Computed values

MnMoN₂ [P6̄m2] (+2% equibiaxial strain in (112̄0)) was studied in PBEsol, where its lattice constant a equals 2.851 Å, its lattice constant c equals 10.71 Å, its density equals 7.999 g/cm³, its mean distance to the nearest neighbour equals 2.089 Å, its shortest distance from N to its first shell of neighbours equals 2.067 Å and its longest distance from N to its first shell of neighbours equals 2.161 Å.

PdPt₃SiGe₃ [Pm] (-0.5% equibiaxial strain in (001)) was studied in PBE, where its density of states within about 0.2 eV of the Fermi level equals 0.288 states/eV per atom.

MnZnTe₂ [P4̄m2] (+0.75% equibiaxial strain in (001)) was studied in PBEsol, where its electron effective mass equals 0.67 electron masses.

CdHgZn₂S₄ [P3m1] (+2% equibiaxial strain in (0001)) was studied in r2SCAN, where its energy relative to the unstrained cell equals 5.514 meV/atom and its mean in-plane stress, positive in tension equals 2.023 GPa.